Simulation summary

GeSiSO3 (space group P1)
functional: DFT (PBE)
ΔH_mix relative to GeSiO4 (I-4) and GeSiS4 (I-4): 37.77 meV atom⁻¹